First-principles data

formula; space group; system; functional; remark; specific surface energy [J m⁻²]
YNiAl3; Pnma; (010) surface, 6.0 Å film; rev-vdW-DF2; doubtful: it includes the strain energy of another functional's geometry; 1.7
V5Co8(10-11) slab; R-3m; 3.9 Å thick film; PET-OMat-S (machine-learned potential); -; 2.7